Calculated properties

| Compound | Space group | Theory | Magnetization M [μB per atom] | experiment |
|---|---|---|---|---|
| ordered K0.5Na0.5S2 | I-42d | r2SCAN+rVV10 | 0.00 | - |
| Cu3Au-type MnPt3 | - | r²SCAN | 1.14 | saturation moment per atom = 1.01 μB (Cu3Au type, 0 K, ordered state) |
| Sc3Mg2Zr2Nb4Al9 | R3m | r²SCAN | 0.05 | - |
| cadmium gallium sulfide (CdGa4S7) | C2 | r²SCAN | 0.00 | - |
| BaLa2NiO5 | Immm | r2SCAN+U | 0.00 | - |
| Ta35AgTe5Se5 | P4 | r2SCAN+rVV10 | 0.00 | - |
| Sr2YRuO6 | P21/c | r²SCAN | 0.00 | - |
| germanium(IV) sulfide (GeS2) | Ibam | r2SCAN+rVV10 | 0.00 | - |
| Ca24Sn3TeO32 | Pm-3m | r2SCANh | 0.00 | - |
| Pd8H7 | Fm-3m | r²SCAN | 0.00 | - |
| Ca15Sn17O48 | R3 | B3LYP | 0.00 | - |
| copper titanium niobium oxide (Cu3TiNb3O11) | R-3c | r²SCAN | 0.00 | - |